DFT (PBEsol) predicts that interstitial Au diffusion in AlAs (path: the lowest for long-range travel, charge +1) (remark: a rival form or path lies close; not checked against measurements) has a volume of migration, defined as +∂Em/∂p of -3.2 Å^3, a biaxial strain sensitivity of the activation energy for migration, (001) plane, tension positive of 14 meV/%, a lower limit over orientations of the slope of hopping barrier versus tensile strain, uniaxial loading along [110] of 3 meV/% and an upper limit over orientations of the slope of hopping barrier versus tensile strain, uniaxial loading along [110] of 11 meV/%.

PBEsol on HSE06 geometries gives Cr on Ti's site in tetragonal SrTiO3 in I4/mcm (charge 0, spin 1, about C1 symmetry, nucleus: O with 1 Cr at 1.80 Å, 1 Ti at 2.14 Å and 4 Sr at 2.71 to 2.80 Å, 1.8 Å from the atom with the most spin) (remark: some of the distortion may be the host's own) a ¹⁷O isotropic hyperfine coupling constant of 2.01 MHz, an anisotropic ¹⁷O hyperfine coupling constant b (A∥ = a + 2b) of -6.59 MHz, a CQ(¹⁷O) of 2.85 MHz and a spin-up minus spin-down electron count in the atom's Voronoi cell of 0.014 electrons.

r2SCAN+rVV10 gives a neutral B atom on In's site in clean InP(110) surface (surface supercell of 1.47 nm²) (remark: this method missed its lab check) an energy change on moving the atom from the sixth layer to the top layer of -0.51 eV, an E(layer 2) − E(layer 6) of -0.31 eV, a segregation energy from the sixth atomic layer to the third atomic layer, negative if favourable of -0.10 eV and a fourth-layer segregation energy, referenced to the sixth layer, negative if favourable of -0.05 eV.

DFT (r2SCAN) predicts that an O atom (bonded to 2 Ga and 1 Zn; 2.54 Å from the defect) at interstitial H (charge -1; as a hydroxyl; nearest metals Zn at 2.4 Å, Ga at 2.4 Å, Ga at 2.4 Å, Zn at 2.5 Å and Ga at 2.6 Å) in amorphous ternary oxide containing gallium and zinc in a mole ratio of 2 to 1 (remark: such values missed their lab check; a learned potential made the glass; metals trap two of the electrons; includes a lasting rearrangement of the glass) has a ¹⁷O NMR quadrupolar coupling parameter C_Q of 3.99 MHz and a quadrupolar asymmetry of 0.76.

HSE06 on r2SCAN geometries predicts that an O atom (bonded to 2 In and 2 Zn; 3.37 Å from the defect) at interstitial H (charge +1; as a hydroxyl; nearest metals Zn at 2.5 Å, In at 2.6 Å, Zn at 2.7 Å, Ga at 2.9 Å and Zn at 2.9 Å) in amorphous In-Ga-Zn oxide (In:Ga:Zn = 2:1:1) (remark: such values missed their lab check; a learned potential made the glass; includes a lasting rearrangement of the glass) has a ¹⁷O NMR quadrupolar coupling parameter C_Q of -2.12 MHz.

ωB97M-V/SMD//B3LYP-D4 predicts that the first intermediate in the aqueous cleavage of the Ge-Ge bond of GeH2(GeH3)-GeH3 (a cluster model of germanium) by F⁻ (6 further explicit waters, etchant at 1 mol/L, direct path with no adduct; at this point: with the bond broken and a new group on the center) has a Wiberg bond order between the central Ge and the leaving Ge of 0.09, an intrinsic atomic orbital (IAO) charge on the Ge center of 0.65 e, a leaving Ge atom charge (IAO) of -0.33 e and a Wiberg bond order of the new Ge–F bond of 0.47.

DFT (r2SCAN) predicts that cubic InAs in F4̄3m, #216 (fully relaxed (001)[110] shear deformation) has a Cauchy shear stress at 1.4% shear strain of 0.53 GPa, a Cauchy shear stress at 3.5% shear strain of 1.34 GPa, a Cauchy shear stress at 7% shear strain of 2.65 GPa, a Cauchy shear stress at 10.5% shear strain of 3.87 GPa, a Cauchy shear stress at 14% shear strain of 5.00 GPa and a Cauchy shear stress at 17.5% shear strain of 5.97 GPa.

PBE0-D3(BJ)//ωB97X-D3(BJ) predicts that the gas-phase formation of Hf(CH₃O)₃I and CH₃OH from Hf(CH₃O)₄ and HI by protonolysis (remark: the same calculation in ωB97M-V missed its lab check on transition metals' reaction enthalpies) has a molar reaction enthalpy ΔrH at T = 298 K of -32.7 kJ mol⁻¹.

hybrid DFT (HSE06) gives a Tc-for-Hf substitution in monoclinic HfO₂ (charge -2, spin 1/2, about C1 symmetry, nucleus: O with 2 Hf at 2.00 to 2.03 Å and 1 Tc at 2.07 Å, 2.07 Å from the atom with the most spin) a ¹⁷O principal hyperfine coupling constant (smallest in magnitude) of 4.71 MHz, an intermediate-magnitude principal value of the ¹⁷O hyperfine tensor of -6.70 MHz, a largest-magnitude principal value of the ¹⁷O hyperfine tensor of 7.01 MHz and a core correction A1c to the ¹⁷O Fermi-contact hyperfine coupling of 1.86 MHz.

BEEF-vdW on rev-vdW-DF2 geometries gives an ordered monolayer of the amine C6H7N (R-NH2 → RNH2*, R = phenyl) on pristine (110) surface of rutile GeO₂ (remark: not checked against measurements; sensitive to the slab's thickness; a small difference, which magnifies errors; at one density or more, not every molecule is bonded to the surface) a ΔE_rxn per additional molecule for a coverage change from 2.80 to 3.74 nm⁻² (exothermic if negative) of -0.2 eV and a ΔE_rxn per additional molecule for a coverage change from 3.74 to 4.20 nm⁻² (exothermic if negative) of -0.4 eV.

DFT (r2SCAN) gives an In atom (bonded to 5 O; 3.93 Å from the defect) at an O vacancy holding one H (charge -1; as H on metal; the missing O was bonded to 2 In and 1 Ga; nearest metals Ga at 1.8 Å, In at 2.0 Å, In at 2.4 Å, In at 3.4 Å and In at 3.5 Å) in amorphous ternary oxide containing indium and gallium in a mole ratio of 2 to 1 (remark: not checked against measurements; a learned potential made the glass; it may ionize in a larger cell; metals trap two of the electrons, and in HSE06 such forms are almost never as stable as charge +1; includes a lasting rearrangement of the glass; without the cell's charged background, about 0.2 eV higher per unit of positive charge; with the core hole its sign may differ) an initial-state In 1s core-level shift (CLS) from the mean In binding energy in the defect-free film of -0.10 eV and a defect-induced initial-state shift in the In 1s binding energy of the same atom of 0.21 eV.

optB86b-vdW on r2SCAN geometries predicts that indium impurity atoms dissolved in orthorhombic ZrSi₂ in Cmcm, #63 (rich limits from the elemental reference phases or the onset of spontaneous vacancy formation, neglecting secondary compound phases) (remark: not checked against measurements) has an equilibrium activation energy for diffusion by the interstitial mechanism, relative to its most stable site (Zr-rich limit) of 5.91 eV and an equilibrium activation energy for diffusion by the interstitial mechanism, relative to its most stable site (Si-rich limit) of 4.91 eV.

RPBE//rev-vdW-DF2 predicts that the step Rh(C8H12)* → Rh(cyclo-CCH₂CH₂CHCHCH₂CH₂CH)* + H* on Rh(100) (cod: 1,5-cyclooctadiene) has an energy barrier for the surface reaction from the adsorbed initial state of 0.97 eV.

r2SCAN-D4//ωB97X-D3(BJ) predicts that the gas-phase formation of RuOBrF₃ and HF from RuOF₄ and HBr by protonolysis (remark: the same calculation in ωB97M-V missed its lab check on activation energies; part of the path wasn't followed, so the barrier may be higher) has a Δ‡H at 298 K (singlet PES, referenced to separated reactants) of 20.9 kJ mol⁻¹.

ωB97M-V/SMD//B3LYP-D4 with no outer waters predicts that the aqueous conversion of [Sn(C6H4O2)2]²⁻ (distorted seesaw, singlet, ligand bound by 4 phenolic O) to [Sn(C6H4O2)2(H2O)]²⁻ (seesaw, singlet, ligand bound by 3 phenolic O) (balanced by liquid water; ligand, in any protonation state: catecholate) (remark: not checked against measurements) has a standard Gibbs free energy change at 25 °C of 27.1 kJ mol⁻¹.

DFT (PBEsol) gives Ag-doped m-HfO₂ (P21/c), 6.25 cat% Ag, with 4.69% compensating O vacancies (0 GPa, Hf₃₀Ag₂O₆₁ quasirandom supercell, single configuration) (remark: not checked against measurements) a one third of the trace of the optical dielectric tensor of 4.97.